First-principles data

| compound | space group | case | functional | remark | formation energy [eV] |
|---|---|---|---|---|---|
| Ca₂Cr₃O₈ | C2/m, monoclinic | neutral V_{Ca} center, 26-atom cell, chemical potentials of the pure elements | GGA-PBEsol | - | 6.62 |
| CeNiAs | P6̄m2, hexagonal | neutral V_{Ce} center, 24-atom cell, chemical potentials of the pure elements | GGA-PBEsol | - | 3.70 |
| LiH₃NI | P2₁, monoclinic | neutral V_{H} center (site 3 of 3), 24-atom cell, chemical potentials of the pure elements | HSE06+D3(BJ) | doubtful: it includes the strain energy of another functional's geometry | 2.70 |
| Co₃NiAl₄ | P4/mmm, tetragonal | neutral Oᵢ center, 32-atom cell, chemical potentials of the pure elements | r²SCAN | - | 0.02 |
| SrPd₂Zn | C2/m, monoclinic | neutral Pd_{Sr} center (20-fold site), 36-atom cell, chemical potentials of the pure elements | GGA-PBEsol | - | 1.83 |
| NbMo₂Se₄Te₂ | - | neutral Te_{Se} center (next to 2 Mo and 1 Nb) in a sheet, 27-atom cell, chemical potentials of the pure elements | r²SCAN | - | 0.63 |
| ZrZn₃ | Pm3̄m, cubic | neutral Zn_{Zr} center, 32-atom supercell, Zr-rich conditions | TM | doubtful: it includes the strain energy of another functional's geometry | 2.27 |
| CaPd₃Au | Imma, orthorhombic | neutral Auᵢ center, 30-atom cell, chemical potentials of the pure elements | HSE | doubtful: it includes the strain energy of another functional's geometry | 0.20 |
| La₄SnPTe₂ | P2/m, monoclinic | neutral Sn_{La} center (next to 1 P, 2 Sn and 3 Te), 32-atom cell, chemical potentials of the pure elements | GGA-PBEsol | - | 2.55 |
| Mn₂CuGe | P4/mmm, tetragonal | neutral Cu_{Mn} center, 32-atom cell, chemical potentials of the pure elements | r²SCAN | - | 0.24 |
| VPdS2 | P-6m2 | neutral Pd vacancy, 36-atom cell, from the pure elements | r²SCAN+SOC | doubtful: it includes the strain energy of another functional's geometry | 0.96 |
| YAg2Si2 | I4/mmm | neutral N interstitial, 25-atom cell, from the pure elements | r²SCAN | - | 0.59 |